Calculations on Ru on Al's site in Al7BN8 (Cm) (an ordered alloy, on the 4b site with 4 N neighbours at a mean 1.90 Å) with DD-RSH-CAM yield a d_min(Ru–N), q = +3 of 1.76 Å, an off-centre displacement of the Ru atom at charge +3 of 0.19 Å, a d_min(Ru–N), q = +2 of 1.76 Å, an off-centre displacement of the Ru atom at charge +2 of 0.21 Å, a d_min(Ru–N), q = +1 of 1.89 Å and an off-centre displacement of the Ru atom at charge +1 of 0.15 Å.